Simulation summary

compound & symmetry & case & functional & remark & result & measured \\
\hline
tetragonal Co1 Ir2 Si6 & #139 & - & PBEsol & - & volume per atom 14 Å³ per atom & - \\
YCd2 & P6/mmm & +3% biaxial strain in the (11-20) plane & PBE & - & D(E) averaged from about 0.2 eV below to about 0.2 eV above E$_F$ 0.771 states/eV per atom; average band velocity magnitude at E$_F$ 5.033 10⁵ m/s; strain energy 13.70 meV/atom; direction-averaged in-plane stress σ$_{ip}$ (positive for tension) 2.943 GPa & - \\
cubic Al1 Ca1 Hg1 Li1 & #216 & - & WC & - & D(E) averaged from about 0.2 eV below to about 0.2 eV above E$_F$ 0.183 states/eV per atom; average band velocity magnitude at E$_F$ 4.977 10⁵ m/s & - \\
SnSi4C5 & P3m1 & +1% uniaxial strain along [0001] & GFN1-xTB (tight binding) & - & volume per atom 12 Å³ per atom & - \\
orthorhombic Al1 As2 Ca1 Li1 & #47 & - & PET-OMat-S (machine-learned potential) & - & ΔE$_f$ -0.3 eV per atom & - \\
orthorhombic Ir1 Si1 Ta1 & #62 & - & PBEsol & - & D(E) averaged from about 0.4 eV below to about 0.4 eV above E$_F$ 0.314 states/eV per atom & - \\
orthorhombic Al4 As2 P1 Sb1 & #25 & uniaxial [100] strain of +0.8% & PBE & - & volume per atom 24 Å³ per atom & - \\
trigonal Ga1 P2 Y1 & #156 & - & PET-MAD-S 1.6+D3(BJ) (machine-learned potential) & - & volume per atom 25 Å³ per atom & - \\
PbCdSSe & P3m1 & -1% uniaxial strain along [11-20] & PBEsol & - & volume per atom 24 Å³ per atom & - \\
Mo2 S1 Se3 & - & two-dimensional crystal, +1% in-plane uniaxial strain perpendicular to the shortest lattice vector & HSEsol & doubtful & conduction band minimum below the vacuum level 3.7 eV & - \\
fluorite-type SiO$_2$ & - & - & PBEsol & - & density 4.269 g cm⁻³; mean nearest-neighbour distance 1.965 Å; a-axis length 4.538 Å; shortest distance between silicon and a neighbouring atom 1.965 Å & SiO2 (phase not stated): density = 2.65 g/cm³ (crystalline) \\
monoclinic As5 Ga1 In5 N1 & #8 & - & MACE-MPA-0 (machine-learned potential) & - & Debye temperature (elastic) 229.2 K & - \\